First-principles data

When Ca₂CuIn in #8 is calculated with r²SCAN, the ρ_calc is 4.15 g/cm³, the energy relative to competing phases is 53 meV per atom, the cohesive energy Ec is 2.94 eV per atom and the electronic DOS g(EF) is 0.43 per eV per atom.
When Zr₃Rh₂In₃ in #189 is calculated with r²SCAN, the G-modulus is 60 GPa and the Young's modulus of elasticity is 155 GPa.
When Ti₇Mn₈Sn₅ in #83 is calculated with r²SCAN, the bulk modulus B is 75 GPa.
When TcTe₂O₆ in #113 is calculated with r²SCAN, the bulk modulus B is 65 GPa.
We ran r2SCAN+rVV10 on MoPt₃P₅ in #156 and found that its mean atomic volume is 16.7 Å^3/atom.
When Y₃ScSi₃ in #26 is calculated with r²SCAN, the enthalpy of formation is -0.84 eV per atom.
We ran r2SCAN+rVV10 on Cs₂TlNiCl₆ in #123 and found that its bulk modulus B is 35 GPa.
We ran PBEsol on Co₄GeSi in #55 and found that its bulk modulus B is 230 GPa.
We ran r²SCAN on the (001) surface of Li4SrLa3V6O18 in P4/mmm and found that its E_surf is 1.03 J m-2.
When YPtCrO₅ in #55 is calculated with r2SCAN+U, the mean atomic volume is 11.4 Å^3/atom.
When TmTe in #187 is calculated with r²SCAN (remark: 4f moments left out), the net magnetization is 0.41 μB per atom.
We ran r²SCAN on ZnPdScF₇ in #14 and found that its ρ_calc is 4.50 g/cm³, its energy relative to competing phases is 32 meV per atom and its cohesive energy Ec is 4.45 eV per atom.
We ran r²SCAN on Re₂BeSi₃ in #38 and found that its bulk modulus B is 253 GPa.
We ran r²SCAN on Al₃Sn₂F₁₇ in #8 and found that its ρ_calc is 3.45 g/cm³, its energy relative to competing phases is 42 meV per atom and its cohesive energy Ec is 4.73 eV per atom.
When TlCu₃O₄ in #225 is calculated with r2SCAN+U, the net magnetization is 0.00 μB per atom.
When InGaTiO₅ in #62 is calculated with r²SCAN, the enthalpy of formation is -2.38 eV per atom.
When Nb₄Ge₃ in #15 is calculated with r²SCAN, the net magnetization is 0.00 μB per atom.
We ran r2SCAN+rVV10 on Ag₂InAs in #38 and found that its enthalpy of formation is -0.06 eV per atom.
When AcBiOS₂ in #129 is calculated with vdW-DF3-opt2, the net magnetization is 0.00 μB per atom.
When Mo6Co5Si7 in C2/m is calculated with r²SCAN, the enthalpy of formation is -0.41 eV per atom.
When Mn₂IrPd₂Cu in #123 is calculated with r²SCAN, the net magnetization is 0.00 μB per atom.
When the (010) facet of YNi₂ in #63 (non-spin-polarized) is calculated with r²SCAN, the E_surf is 1.48 J m-2.
When Nb₂V₄InSn in #123 is calculated with PBEsol, the bulk modulus B is 155 GPa.
We ran r²SCAN on W₇Ge₃ in #129 (non-spin-polarized) and found that its enthalpy of formation is 0.07 eV per atom.